Calculated properties

dried amorphous SiO2, with strained, exposed Si and 1.4 free OH per nm², reaction O-H* + SiH3(NiPr2) → O-SiH3* + HNiPr2 (first ligand exchange), 1.45 nm² cell by rev-vdW-DF2//r2SCAN+rVV10 (remark: r2SCAN+rVV10 missed its lab check on barriers; a more strongly bound state lies off this path; may bind too strongly, as part of the slab is held; one patch of a glass that a learned potential made; the gas binds more strongly elsewhere, from where a barrier would be higher) => barrier height ΔE‡ referenced to the adsorbed reactant state 0.19 eV
alpha-germanium selenide, Ge-site Gd by DD-RSH-CAM => nearest-neighbour Gd–Se distance, charge state +1 2.88 angstrom, displacement of Gd from the lattice site in charge state +1 0.61 angstrom
aqueous cleavage of the Zn-O bond of Zn(OH)(H2O)2-OZn(OH)(H2O)2 (a cluster model of an oxide of In, Ga, Zn or Sn, such as IGZO or ITO) by HF with H3O⁺, 3 further explicit waters, etchant at 1 mol/L, its parts already together, a path on which the metal first binds the new group by r2SCAN-D4/SMD//B3LYP-D4 (remark: this method missed its lab check; the change with temperature is unreliable; the metal has fewer neighbors than in many solids, so may react far more easily than its film; the metal may hold too few waters; ωB97M-V's barriers on metals are below measured ones; forms with a further bridge, which can be much lower, were left out) => base-10 logarithm of the per-bond Eyring rate in s⁻¹ at 80 °C and a pre-associated etchant concentration of 1 mol L⁻¹ 8.0
the reaction IrF6* + B* → IrF5* + BF* on Ir(211) precovered with 3.7 B per nm², 1.09 nm² cell by RPBE//rev-vdW-DF2 (remark: the barrier may be too high, as the path starts above the reactants' lowest state) => ETS − EIS, with the reactants adsorbed separately as the initial state 0.65 eV
hexagonal boron nitride, defect pair of B-site Be and B-site Be, at the measured lattice, charge -1, spin 1/2, about C2 symmetry, nucleus: B with 3 N at 1.41 to 1.47 Å, 3.86 Å from the atom with the most spin, mean of 2 alike by HSE06 (remark: in a test radical the isotropic part was over 25% off the all-electron value) => A(¹¹B) principal value (smallest in magnitude) 1.10 MHz, middle ¹¹B hyperfine tensor eigenvalue (ordered by magnitude) 1.54 MHz, largest-magnitude principal value of the ¹¹B hyperfine tensor 4.35 MHz, core-polarization contribution to the ¹¹B isotropic hyperfine coupling constant -0.20 MHz
reaction H2O2* → 2 OH* on Rh(111) precovered with 2.5 Me-amd per nm², 1.57 nm² cell, Me-amd: N,N'-dimethylacetamidinate by harmonic transition-state theory on rev-vdW-DF2 (remark: this method missed its lab check on clean surfaces' barriers) => 200 °C forward rate constant, log10(k/s⁻¹) 11.9, 300 °C forward rate constant, log10(k/s⁻¹) 12.0, 400 °C forward rate constant, log10(k/s⁻¹) 12.0, log10(k_rev/s⁻¹) at 300 °C, per site at unit coverages -10.5
elementary step CoH(PF3)4* → CoH(PF3)3* + PF3* over the Co/Si termination of CoSi(100) after deposition of 20.5 Co atoms per nm², 1.56 nm² cell by r2SCAN+rVV10//rev-vdW-DF2 (remark: the same calculation in rev-vdW-DF2 missed its lab check on clean surfaces' barriers; the energy of spin polarization is rev-vdW-DF2's; it may split as it lands; the path may rise further; only an estimate, as no saddle converged; the slab's lower magnetic state isn't used; further bonds break past the saddle) => energy barrier for the surface reaction from the adsorbed initial state 0.41 eV
bare θ-TaN(0001), ending in Ta, etch step CH3F(g) → CH3 (on 3 Ta) + F (on 3 Ta) (CH3F breaking its C-F bond), 0.89 nm² cell by r2SCAN+rVV10 (remark: a structure isn't fully relaxed; its electronic state is in doubt; the surface is metastable, as it has a lower form) => zero-point correction to the apparent activation barrier, measured from the separated reactants -0.06 eV
cubic Y2O3 [Ia-3], Ca on Y's site next to N on O's site, in its lowest form at each charge by HSE06 (remark: the supercell may bias an open shell's anisotropy; not checked against measurements) => algebraically smallest eigenvalue of Pij, the elastic dipole tensor, in the +2 charge state with EF at the valence-band edge (positive if the crystal expands) 3.4 eV, middle principal elastic dipole moment at charge +2, Fermi level at VBM (sign convention: positive expands the crystal) 9.7 eV, largest principal value of the elastic dipole tensor in charge state +2 with the Fermi level at the VBM (positive for lattice expansion) 12.0 eV
amorphous SiC:H with a hydrogen content of 42 at.% (simulation cell Si40C44H60), one CO molecule, at one cell's bottleneck, in a ring of 9 Si and 9 C atoms, centred 1.61 Å from the nearest atom of the undisturbed glass, closest contact C to H 1.85 Å, at the transition state by r2SCAN+rVV10 (remark: the glass is a bond-switching model; for the intact gas, which may also react with the glass) => q_Bader(molecule) -0.11 e, intramolecular bond distance 1.144 angstrom, greatest distance moved by any atom of the glass 1.09 angstrom, strain energy stored in the glass 0.97 eV
gas-phase oxidative addition Rh(C2H4)Cp + HF → RhH(C2H4)CpF by CCSD(T)//ωB97X-D3(BJ) (remark: the same calculation in ωB97M-V missed its lab check on activation energies; its basis overbinds saddles with such heavy atoms, so the barrier is probably too low) => activation enthalpy ΔH‡ at 298 K for the singlet pathway from isolated reactants 21.9 kJ mol⁻¹
amorphous In-Ga-Zn-O (In:Ga:Zn = 1:4:1), O atom (bonded to 1 In, 2 Ga and 1 Zn; 2.57 Å from the defect) at an O vacancy (charge +2; the missing O was bonded to 1 In, 2 Ga and 1 Zn; nearest metals Ga at 1.9 Å, Zn at 2.2 Å, In at 2.3 Å, Ga at 2.4 Å and Ga at 3.5 Å) by r2SCAN (remark: such values missed their lab check; a learned potential made the glass; includes a lasting rearrangement of the glass) => ¹⁷O NMR quadrupolar coupling parameter C_Q -2.93 MHz, quadrupole asymmetry parameter η 0.77
w-aluminum nitride, defect pair of Al-site Hf and the N vacancy, net spin 1 μB at charge -1 and 0 μB at charge -2 by DD-r2SCAN + one-dimensional multiphonon theory with HSE06 coupling (remark: other routes probably dominate; such values missed their lab check badly, and real capture can be far faster) => direct NMP electron capture cross section, 300 K, charge state -1 6.7e-22 cm²
zinc-blende ZnS(110) with as many H2S as top-layer Zn, one in three dissociated to SH and H, Si atom (in Cl5Si2; bonded to 2 Cl and Si, and to S of the surface) of the adsorbed product of the step S-H* + Si2Cl6 → S-Si(SiCl3)Cl2* + HCl (SiCl3 = trichlorosilyl), coverage 0.82 per nm² by r2SCAN ΔSCF on r2SCAN+rVV10 geometries (remark: its lab check passed, but had no case like this; the surface is metastable, as it has a lower form; the product may have lower forms) => Si 2p3/2 core ionization energy (relative to the vacuum level of the surface with no adsorbate, calibrated using one experimental peak) 106.97 eV
amorphous In-Ga-Zn-O (In:Ga:Zn = 10:1:1), In atom (bonded to 5 O; 3.96 Å from the defect) at an O vacancy (charge 0; the missing O was bonded to 3 In and 1 Zn; nearest metals In at 2.1 Å, In at 2.1 Å, Zn at 2.6 Å, In at 2.9 Å and Zn at 3.7 Å) by r2SCAN (remark: such values missed their lab check, which had only other elements; a learned potential made the glass) => QCC C_Q for In-115 198 MHz, quadrupole asymmetry parameter η 0.79
cubic indium phosphide [F-43m], defect pair of In-site Be and P-site Se, charge 0, C3v symmetry, local vibrational mode: the 3rd highest of 4, in a phonon gap by r2SCAN (remark: its lab check passed, but had no case like this; less sure, as it changed much with one k-point) => harmonic wavenumber ν̃ 252 cm⁻¹
Zr(NMe2)4 adsorbed on a free monolayer of WSe2, coverage 0.66 per nm², intact by r2SCAN+rVV10 => shortest nonbonded distance from Zr of the adsorbed species to Se of the substrate surface 4.26 angstrom, largest Δd(Zr-N) on adsorption 0.016 angstrom
oxygen interstitial defect in a-In-Zn-O, In/Zn = 2/1, mean over sites by HSE06 (relaxed in HSE06) (remark: a learned potential made the glass; not checked against measurements, and a related check on crystals missed) => E_CBM - E(0/−) 0.22 eV
zinc-blende AlAs [F-43m], Te on As's site next to a vacancy of As, charge 0, atom: Al with 2 As at 2.48 to 2.49 Å, 1 Al at 2.72 Å and 1 Te at 3.10 Å, 2.0 Å from the defect by r2SCAN (remark: leaves out electrons in basins with no nucleus) => ground-state Bader charge of Al 1.03 e, change in Al Bader charge relative to the perfect crystal -0.96 e
wurtzite Zn0.67Mg0.33O with Se on 4.17% of the anion sites, stress-free, one quasi-random Zn32Mg16O46Se2 cell by HSE06 (remark: the same calculation in r2SCAN+rVV10 missed its lab check) => ε∞ perpendicular to c 3.50, electronic dielectric constant along [0001] 3.57
Al(C2H5)2 on the Al/Cu-terminated (101) facet of the θ phase of CuAl2 by RPBE//rev-vdW-DF2 (remark: the same calculation in rev-vdW-DF2 missed its lab check) => formation energy E_f with respect to solid aluminum and gaseous CH4 and H2 3.03 eV
a free-standing (011) film of 12 cation layers cut from polar orthorhombic (Pca21) ZrO2, polar axis c, bare by PBEsol on r2SCAN+rVV10 geometries (remark: not checked against measurements; it may have no barrier to the lower form; only metastable) => vacuum level on the side the polarization points toward minus that on the opposite side -2.06 eV
*SiH2F2 → *SiHF2 + *H on the Si/Ti-terminated Ti5Si3(0001) facet by harmonic transition-state theory on rev-vdW-DF2 (remark: this method missed its lab check on barriers; the program warned about an electronic state) => 200 °C forward rate constant, log10(k/s⁻¹) 5.6, 300 °C forward rate constant, log10(k/s⁻¹) 7.0, 400 °C forward rate constant, log10(k/s⁻¹) 8.0, log10(k_rev/s⁻¹) at 300 °C, per site at unit coverages -1.1, common logarithm of the reaction probability per molecule striking the surface from the gas at 300 °C 0.0
amorphous In-Ga-Zn oxide (In:Ga:Zn = 3:2:1), H atom (neighbours In at 1.79 Å (which has 4 O); nearest O at 2.65 and 2.85 Å) at an O vacancy holding one H (charge -1; as H on metal; the missing O was bonded to 2 In, 1 Ga and 1 Zn; nearest metals Ga at 2.1 Å, In at 2.1 Å, Zn at 2.5 Å, In at 2.5 Å and In at 3.6 Å) by r2SCAN (remark: such values missed their lab check, which had only other elements; a learned potential made the glass; metals trap two of the electrons, and in HSE06 such forms are almost never as stable as charge +1; includes a lasting rearrangement of the glass) => ²H quadrupolar coupling constant (C_Q) 0.054 MHz, quadrupole asymmetry parameter η 0.04
Al2O3 on In0.5Ga0.5As(110), As dangling bond (backed by two Ga and one In) with added F (charge -2; 1.7 Å into the In0.5Ga0.5As from the interface; nearest its centre are Ga at 1.5 Å, As at 1.6 Å and F at 1.6 Å) in a stack by PBEsol on HSE06 geometries (remark: atoms' shifts narrowly missed their lab check; one small model of the interface; the alloy is an ordered stand-in; the passivant doesn't stay bonded at the defect; the defect has rebonded away from its first site) => initial-state O 1s BE with the defect minus that without it, for one atom 4.2 Å from the defect center -0.58 eV, initial-state O 1s BE with the defect minus that without it, for one atom 4.5 Å from the defect center -0.78 eV, initial-state As 3d BE with the defect minus that without it, for one atom 4.5 Å from the defect center -0.45 eV, initial-state Al 2p BE with the defect minus that without it, for one atom 4.6 Å from the defect center -1.23 eV, initial-state O 1s BE with the defect minus that without it, for one atom 4.9 Å from the defect center -0.69 eV
Al1 As8 Ga7 [F-43m], Ga-site Na, an ordered alloy, on the 24g site with 4 As neighbours at a mean 2.46 Å by r2SCAN (remark: a lower state may be missing) => no. of unpaired electrons for defect charge -1 1, no. of unpaired electrons for defect charge -2 0.0, on-site magnetic moment of Na in the -1 charge state, integrated over the PAW sphere 0.01 Bohr magnetons
HZO [Pc], N in an interstitial position, net spin 1 μB at charge +4 and 0 μB at charge +3, in a metastable form at charge +4 by HISS + one-dimensional multiphonon theory with HSE06 coupling (remark: one charge is never the lowest (negative U); the host also self-traps holes; the repulsion is overstated; such values missed their lab check badly, and real capture can be far faster) => hole-capture cross section of the +3 charge state at 300 K, direct multiphonon process 3.2e-20 cm²
SiH3SiH2SiH2 on Mo3Si(110) with Si termination and an I precoverage of 5.9 per nm², 1.35 nm² cell by rev-vdW-DF2 (remark: this method missed its lab check on clean surfaces; an adsorbate has partly split) => ΔE_ads relative to the clean surface (positive = weaker adsorption) 2.19 eV
amorphous Sc2O3, one Ar atom, at one cell's bottleneck, in a ring of 4 Sc and 4 O atoms, centred 1.71 Å from the nearest atom of the undisturbed glass, closest contact Ar to O 2.35 Å by PBE0-D3(BJ) on r2SCAN+rVV10 geometries (remark: not checked against measurements; a learned potential made the glass; bonds of the glass change; a lower path may be missing) => permeation barrier (highest point on the lowest-barrier path through the glass, relative to the free gas) 4.85 eV, migration energy Em (deepest site to the peak of the lowest-barrier path across the glass) 2.44 eV
rocksalt magnesium oxide, defect pair of O-site N and O-site N, charge +3, C2v symmetry, local vibrational mode: the 2nd highest of 2, an asymmetric Mg-N-Mg stretch by HSE06 at r2SCAN's lattice (remark: its lab check passed, but had no case like this) => harmonic wavenumber ν̃ 768 cm⁻¹
a Ga vacancy near the interface of SiO2 on the polar faces of GaN, 3.3 Å into the GaN from interface 1, the Ga face, (0001), of GaN against SiO2 by TASK (remark: one site in one model; the same calculation in HSE06 missed its lab check) => E(0/-1) − EV, with EV of GaN 0.31 eV, E(-1/-2) − EV, with EV of GaN 1.09 eV, E(-2/-3) − EV, with EV of GaN 1.65 eV
H-segregated Cu(111)/wz-AlN(000-1) coincidence interface, N-terminated, one solute atom per 0.72 nm², matched at 13:9 surface cells, rotated by 13.9°, AlN strained by -2.2% and -2.2% by r2SCAN (remark: this method missed its lab check; an idealized interface, with no sites tried inside the AlN; the cell's two interfaces act on each other across the thin layer; the fracture surfaces are metastable; the conductor would break within itself first) => Rice-Wang strengthening energy per solute atom (positive = strengthening, negative = embrittling), solute remaining on the Cu surface 0.34 eV, change in work of separation per unit area (solute on the Cu fracture surface) 0.08 J/m^2